DFT results

Calculations on the reaction Rh(hfac)(CO)2(g) + 5/2 H2(g) + 5 O2(g) → Rh(s) + 7 CO2(g) + 6 HF(g) (hfac: hexafluoroacetylacetonate) with rev-vdW-DF2 (remark: this method missed its lab check, putting depositions too far uphill) yield a ΔE_rxn (electronic) of -24.46 eV, a ΔrG at 200 °C, pi = 1 bar for every gas of -27.19 eV, a ΔrG at 300 °C, pi = 1 bar for every gas of -27.83 eV and a ΔrG at 400 °C, pi = 1 bar for every gas of -28.46 eV.
Calculations on the reaction Mo(CH2CHCH2)Cp(CO)2(g) + 16/3 O3(g) → Mo(s) + 8 CO2(g) + 2 CO(g) + 5 H2(g) with r2SCAN+rVV10//rev-vdW-DF2 (remark: this method missed its lab check, putting depositions too far uphill) yield a ΔE_rxn (electronic) of -38.74 eV, a ΔrG at 200 °C, pi = 1 bar for every gas of -44.80 eV, a ΔrG at 300 °C, pi = 1 bar for every gas of -45.91 eV and a ΔrG at 400 °C, pi = 1 bar for every gas of -47.02 eV.
Calculations on the reaction WH2Cp2(g) + 4/17 (CH3)3CNH2(g) → W(s) + 62/17 CH3CCH(g) + 2/17 N2(g) with rev-vdW-DF2 (remark: this method missed its lab check, putting depositions too far uphill) yield a ΔE_rxn (electronic) of 5.04 eV, a ΔrG at 200 °C, pi = 1 bar for every gas of 2.47 eV, a ΔrG at 300 °C, pi = 1 bar for every gas of 1.96 eV and a ΔrG at 400 °C, pi = 1 bar for every gas of 1.45 eV.
Calculations on the reaction Ru(EtCp)(dmpd)(g) + 25 H2O(g) → Ru(s) + 11 CO2(g) + 3 CO(g) + 35 H2(g) (dmpd: 2,4-dimethylpentadienyl) with rev-vdW-DF2 (remark: this method missed its lab check, putting depositions too far uphill) yield a ΔE_rxn (electronic) of 15.94 eV, a ΔrG at 200 °C, pi = 1 bar for every gas of -2.83 eV, a ΔrG at 300 °C, pi = 1 bar for every gas of -5.42 eV and a ΔrG at 400 °C, pi = 1 bar for every gas of -8.09 eV.
Calculations on the reaction Cu(P(CH3)3)(acac)(g) + 11/2 O3(g) → Cu(s) + CH3C(O)CHO(g) + P(CH3)3(g) + 2 CO2(g) + 11/2 O2(g) + 3/2 H2O(g) (acac: acetylacetonate) with optB88-vdW//rev-vdW-DF2 (remark: this method missed its lab check, putting depositions too far uphill) yield a ΔE_rxn (electronic) of -17.49 eV, a ΔrG at 200 °C, pi = 1 bar for every gas of -20.67 eV, a ΔrG at 300 °C, pi = 1 bar for every gas of -21.33 eV and a ΔrG at 400 °C, pi = 1 bar for every gas of -21.97 eV.
With optB88-vdW//rev-vdW-DF2, we obtain for the reaction Ni(CH2CHCH2)Cp(g) + 4 SiH2I2(g) → NiSi2(s) + CpH(g) + 2 SiI4(g) + 3/2 C2H2(g) + 9/2 H2(g) (remark: this method missed its lab check, putting depositions too far uphill) a ΔE_rxn (electronic) of 1.69 eV, a ΔrG at 200 °C, pi = 1 bar for every gas of -0.69 eV, a ΔrG at 300 °C, pi = 1 bar for every gas of -1.12 eV and a ΔrG at 400 °C, pi = 1 bar for every gas of -1.55 eV.
With RPBE//rev-vdW-DF2, we obtain for the overall reaction Ti(CH3CH(CH3)O)4(g) + 4 SiH2I2(g) → TiSi2(s) + 2 SiI4(g) + 4 CH3C(CH3)O(g) + 6 H2(g) (remark: this method missed its lab check, putting depositions too far uphill) a ΔE_rxn (electronic) of 4.65 eV, a ΔrG at 200 °C, pi = 1 bar for every gas of -0.51 eV, a ΔrG at 300 °C, pi = 1 bar for every gas of -1.42 eV and a ΔrG at 400 °C, pi = 1 bar for every gas of -2.33 eV.
With rev-vdW-DF2, we obtain for the reaction Sc(acac)3(g) + SiH4(g) → ScSi(s) + 9/2 C2H2(g) + 6 CO(g) + 8 H2(g) (acac: acetylacetonate) (remark: this method missed its lab check, putting depositions too far uphill) a ΔE_rxn (electronic) of 24.76 eV, a ΔrG at 200 °C, pi = 1 bar for every gas of 11.24 eV, a ΔrG at 300 °C, pi = 1 bar for every gas of 8.87 eV and a ΔrG at 400 °C, pi = 1 bar for every gas of 6.50 eV.
With r2SCAN+rVV10//rev-vdW-DF2, we obtain for the reaction CoH(PF3)4(g) + 4 N2O(g) → Co(s) + 4 POF3(g) + 1/2 H2(g) + 4 N2(g) (remark: this method missed its lab check, putting depositions too far uphill) a ΔE_rxn (electronic) of -11.32 eV, a ΔrG at 200 °C, pi = 1 bar for every gas of -13.90 eV, a ΔrG at 300 °C, pi = 1 bar for every gas of -14.38 eV and a ΔrG at 400 °C, pi = 1 bar for every gas of -14.86 eV.